First-principles data

PBEsol+D3 gives the L12 AuCu3(111) surface (Pm-3m) (12.9 Å film) a theoretical E_g of 0.00 eV. When bulk AuCu3 (Pm-3m) is measured, the band gap is 0 eV (a metal, no gap). DFT (PBE) predicts that rhombohedral AuCu3OS (R3m) has a lattice parameter along the a axis of 6.561 Å, a lattice constant c of 8.488 Å, a crystal density of 6.858 g/cm^3, an average distance from each atom to its closest neighbor of 1.952 Å and a shortest interatomic distance of 1.871 Å. DFT (PBE) gives Pt_Ag^{0} in rhombohedral AgCu3Pt (R3m) (35-atom cell, from the pure elements) an E_f of -0.17 eV. r2SCAN meta-GGA gives the wurtzite magnesium selenide(11-20) surface (8.4 Å film) an E_vac − E_VBM of 6.67 eV. DFT (PBEsol) gives S_O in hexagonal OZr3 (P6_322) (1 in 6) a D(E) averaged from about 0.4 eV below to about 0.4 eV above E_F of 0.693 states/eV per atom. r2SCAN+rVV10 gives the bcc indium metal(111) surface (14.3 Å film) a vacuum work function of 4.13 eV. Experiment gives In (phase not stated) a work function of 4.12 eV (polycrystal or average over low-index faces). LAK gives hexagonal Ge3Si (P-6m2) a theoretical largest spacing between adjacent energy levels near the Fermi level of 0.613 eV and a theoretical energy of the lowest unoccupied state relative to the highest occupied state of 0.613 eV. PBE+D3(BJ) gives a nanosheet of monoclinic Ga2SSe (Cm) (2 layers) (remark: doubtful) an electron affinity χ of 3.74 eV. WC gives Zr3Cu3PdSi2 (P-62m) a theoretical E_g of 0.00 eV. DFT (PBE) predicts that the trigonal GeSSn2Te2(11-20) surface (P3m1) (6.3 Å film) has an E_vac − E_VBM of 4.41 eV. PBE+rVV10L predicts that WSiC2 (P3m1) has a D(E) averaged from about 0.4 eV below to about 0.4 eV above E_F of 0.339 states/eV per atom. DFT (PBE) predicts that Pt2Ni2GeSi3 (Pm) has a D(E) averaged from about 0.4 eV below to about 0.4 eV above E_F of 0.261 states/eV per atom. PBE+D3(BJ) gives WMoTe4 (Pmn21) a cell volume per atom of 24.5 Å³ per atom. PET-OMat-S (machine-learned potential) gives monoclinic Hf3Se8V (C2/m) (remark: doubtful: it includes the strain energy of another functional's geometry) an E_f of -1.11 eV atom⁻¹. rev-vdW-DF2 gives the orthorhombic As4Sr3(010) surface (Fdd2) (4.4 Å film) (remark: doubtful: it includes the strain energy of another functional's geometry) an E_surf of 0.63 J m-2. B3LYP predicts that orthorhombic AsGaIn2Sb2 (Pmn2_1) (remark: doubtful) has a theoretical largest spacing between adjacent energy levels near the Fermi level of 0.287 eV and a theoretical energy of the lowest unoccupied state relative to the highest occupied state of 0.287 eV. DFT-LDA gives trigonal Br6MgSn2 (P-31m) (remark: doubtful) a static dielectric constant of 17.8. MACE-MPA-0 (machine-learned potential) gives the (110) surface of tetrataenite (FeNi) (10.7 Å film) an E_surf of 2.58 J m-2. rev-vdW-DF2 predicts that a nanosheet of 3R-moly disulfide (2 layers) (remark: doubtful) has an electron affinity χ of 4.45 eV. Measurements on MoS2 (P63/mmc) find an electron affinity of 4 eV. SevenNet-0 (machine-learned potential) gives the cubic boron nitride(110) surface (5.1 Å film) an E_surf of 2.33 J m-2. CHGNet 0.3.0 (machine-learned potential) predicts that the chalcopyrite copper aluminium ditelluride(110) surface (4.2 Å film) has an E_surf of 0.21 J m-2. DFT (PBE) gives the (010) surface of Mg2HgZnO4 (Amm2) (4.0 Å film) (remark: doubtful: the cells may differ in a second way, such as a distortion that only some of them made, so their differences needn't come from the stated change) a theoretical E_g of 0.00 eV. PET-MAD-S 1.6 (machine-learned potential) gives Ta_i^{0} in trigonal CNbTa (P3m1) (27-atom cell, from the pure elements) an E_f of 8.41 eV. DFT (PBEsol) predicts that H_i^{0} in trigonal tungsten mononitride (P3m1) (36-atom cell) has a D(E) averaged from about 0.4 eV below to about 0.4 eV above E_F of 0.601 states/eV per atom.